DFT results

## B4P2AsSb in P-4m2
r²SCAN results
electron band mass: 0.30 m₀

## Sc2Cl2I3Br in P1
r²SCAN+D3(BJ) results
remark: doubtful
electron band mass: 1.64 m₀